Nb2Pt3 in Immm
functional: PET-MAD-S 1.6 (machine-learned potential)
incompressibility: 208 GPa

Co3Pt4W2 in C2/m
functional: PET-OMat-S (machine-learned potential)
incompressibility: 243 GPa

CoSi2TaZr in I-4m2
functional: r²SCAN
incompressibility: 166 GPa

VSe2N3Cl2 in P-1
functional: PET-OMat-S+D3(BJ) (machine-learned potential)
incompressibility: 18 GPa

AlNb2Ni3 in P63/mmc
functional: r²SCAN
incompressibility: 204 GPa

Bi2Ge2S5 in P-3m1
functional: DFT-LDA
incompressibility: 51 GPa

NaCu3ZrTe2S2 in Cmm2
functional: SevenNet-l3i5 (machine-learned potential)
incompressibility: 39 GPa

Cu3MgNi2 in R-3m
functional: EAM (force field)
remark: doubtful: it relaxed to a cell whose proportions differ from the given one's by over 8%
incompressibility: 120 GPa

BBrCl4La4 in C2/m
functional: PET-MAD-S 1.6 (machine-learned potential)
incompressibility: 23 GPa

Ba4Bi2S in C2/m
functional: GGA-PBEsol
incompressibility: 27 GPa

Co2NiPd in P-6m2
functional: SevenNet-0 (machine-learned potential)
incompressibility: 236 GPa

Au3In3S3Se2Te in Cm
functional: r²SCAN
remark: doubtful: this method may have relaxed the cell to another structure than the given one
incompressibility: 36 GPa